Simulation summary

When AgIn2Sn2 in I4/mmm is calculated with PET-OMAD-S (machine-learned potential), the elastic constant C44 is 13.55 GPa.